| Formula | Case | Theory | Remark | Result |
|---|---|---|---|---|
| InGaZnO4 in the amorphous phase | Ga atom (bonded to 4 O; 3.00 Å from the defect) at an O vacancy holding one H (charge +1; as H on metal; the missing O was bonded to 2 In, 1 Ga and 1 Zn; nearest metals In at 2.0 Å, Zn at 2.1 Å, Ga at 2.2 Å, In at 2.8 Å and Zn at 3.2 Å) | LAK on r2SCAN geometries | such values missed their lab check; a learned potential made the glass | ⁷¹Ga NMR quadrupolar coupling parameter C_Q 18.4 MHz |
| Ga2O3 in the amorphous phase | Ga atom (bonded to 4 O; 3.79 Å from the defect) at interstitial H (charge -1; as a hydroxyl; nearest metals Ga at 2.3 Å, Ga at 2.5 Å, Ga at 2.6 Å, Ga at 2.9 Å and Ga at 3.2 Å) | r²SCAN | such values missed their lab check; a learned potential made the glass; metals trap two of the electrons, and in HSE06 such forms are almost never as stable as charge +1; includes a lasting rearrangement of the glass | ⁷¹Ga NMR quadrupolar coupling parameter C_Q -17.0 MHz; asymmetry parameter η of the electric field gradient tensor 0.60 |